First-principles data

| crystal | case | theory | remark | core-level Ir 4f7/2 binding energy (from the Fermi level, calibrated to one measured line) [eV] | core-level Ir 4f7/2 binding-energy shift (relative to the substrate's own line) [eV] |
|---|---|---|---|---|---|
| clean Ir(111) | surface Ir atom (bonded to 9 Ir, and to Mo of the adsorbate; level with the adsorbate-free surface's top heavy atom; one of 2 alike) beside reacted Mo(CO)6 (split into C4MoO4 (on Ir) and 2 × CO (on Ir)), coverage 0.98 per nm² | RPBE ΔSCF on r2SCAN+rVV10 geometries | its lab check passed, but had no case like this; other products may be lower | 60.39 | -0.42 |